Computed values

1. H-capped (001) face of silicon with 2×1 periodicity, band of the bend of SiH bonded to three Si (4 modes per cell) at the reacting site before the step BH3(g) + H* → BH2* + H2(g) (at a surface Si atom), cell area 2.4 nm²: PBEsol (remark: not checked against measurements; rough, from few k-points) infrared intensity per cell, sum of the two in-plane polarizations 1200 km/mol
2. α-cristobalite SiO₂(101) surface with 4.9 single silanol groups per nm², band of the Hf-O stretch of OH bonded to Hf (mixed with the Zr-O stretch of O bonded to Hf and Zr; one mode per cell) at the reacting site after the step Hf-O-H* + ZrCl4 → Hf-O-ZrCl3* + HCl (earlier: HfCl4 binds at O-H and loses Cl as HCl, then H2O replaces the grafted group's Cl with OH, releasing HCl (three times)), cell area 1.6 nm²: r2SCAN+rVV10 (remark: not checked against measurements; the product may have lower forms) absolute IR intensity A per cell (E-field perpendicular to the surface) 12 km/mol